First-principles data

compound, case, theory, remark, result
"loss of one H atom from adsorbed CH₃N(CH₃)CH₂C(CH₂)O to the Cu(111) surface, leaving CH₃N(CH₃)CHC(CH₂)O* and H*", -, rev-vdW-DF2, this method missed its lab check, forward activation barrier from the adsorbed reactant 0.90 eV
subsurface interstitial H under the Mo(110) surface, "1.8 H atoms/nm², most stable site up to 2.15 Å deep", rev-vdW-DF2, this method missed its lab check on pure metals, H solution energy relative to half a gas-phase H₂ molecule (negative if exothermic) 0.73 eV; energy relative to adsorbed H 1.44 eV
clean monoclinic HfO₂(001) surface, "C atom (in C2H6Al; bonded to 3 H and Al) of reacted AlMe3 (split into C2H6Al (on Hf and O) and CH3 (on Hf)), coverage = 0.95/nm2", r²SCAN+rVV10, "the surface is metastable, as it has a lower form; other products may be lower", d_C-H 1.09 Å; d_C-Al 1.94 Å; height relative to the topmost heavy atom of the surface before adsorption 3.0 Å
tetragonal (P42/nmc) HfO2 with La on 12.5% of the cation sites and Nb on 12.5% of the cation sites, "stress-free, one quasi-random Hf24La4Nb4O64 cell", r²SCAN+rVV10, "not checked against measurements; the tetragonal cell is distorted, and is tetragonal only on average", average high-frequency dielectric constant ε_∞ 4.88